[r2SCAN] a-InGaZnO₄ (cooling rate 3 K/ps), Ga atom (bonded to 5 O; 3.42 Å from the defect) at an O vacancy (charge +2; the missing O was bonded to 3 In and 1 Zn; nearest metals In at 2.2 Å, In at 2.3 Å, In at 2.6 Å, Zn at 2.7 Å and Ga at 3.1 Å) (remark: not checked against measurements; a learned potential made the glass; without the cell's charged background, about 0.2 eV higher per unit of positive charge; with the core hole its sign may differ): ΔE_B(Ga 1s, initial state) with respect to the pristine-film Ga average = 0.26 eV, initial-state Ga 1s core-level shift (CLS) from the same atom's binding energy in the pristine structure = 0.27 eV